First-principles data

| Compound | System | Theory | Remark | Shortest bond length Al-Al [Å] | Longest bond length Al-Al [Å] | Shortest bond length Al-O (to the adsorbate) [Å] | Longest bond length Al-O (to the adsorbate) [Å] |
|---|---|---|---|---|---|---|---|
| uncovered (111) face of aluminum | surface Al atom (bonded to 3 Al, and to 2 O of the adsorbate; 0.9 Å above the adsorbate-free surface's top heavy atom) beside the adsorbed product of the step MoO2Cl2 → MoOCl2* + O*, surface coverage 0.91 nm⁻² | r²SCAN+rVV10 | the product may have lower forms | 2.79 | 3.01 | 1.79 | 1.82 |